Within r²SCAN with the coupling to phonons, LiPdCuGe (space group #216) is found to have a linear specific heat coefficient at the r2SCAN level of 5.29 mJ/(mol K²).
LiRh₃H₈ (space group #221) was studied in r²SCAN with the coupling to phonons, where its linear specific heat coefficient at the r2SCAN level equals 22.96 mJ/(mol K²).
Within r²SCAN with the coupling to phonons, SrCd₂Ge₂ (space group #139) is found to have a linear specific heat coefficient at the r2SCAN level of 11.61 mJ/(mol K²).
Nb3B4 (space group Immm) was studied in r²SCAN with the coupling to phonons, where its linear specific heat coefficient at the r2SCAN level equals 6.09 mJ/(mol K²).